DFT results

crystal; space group; method; remark; alloy formation enthalpy from the R-3m parent compounds CaNi4O8 and CaNi4S8 [meV atom⁻¹]
trigonal CaNi4S2O6; P-3m1; DFT-HSE06; doubtful: the cell and its end members may not have kept one structure; 70.33